{"compound": "SrCa₂Pd₃Pt₆", "space_group": "R-3m", "method": "r2SCAN meta-GGA", "volume [Å³/atom]": 18.6}